Crystal; System; Functional; Remark; Relative energy of the final state (zero: separated neutral dangling bond and H2 gas molecule) [eV]
a C dangling bond (backed by three Si, a C adatom on the hollow site) near the interface of SiO2 on the polar faces of 4H-SiC (model 3); 0.5 Å into the amorphous SiO2 from interface 1, the Si face, (0001), of 4H-SiC against SiO2, total charge 0, reaction: C• + H2 → C-H + H; r2SCAN+rVV10; "one path at one site in one model; the products have a lower arrangement; the same calculation in HSE06 missed its lab check"; -0.05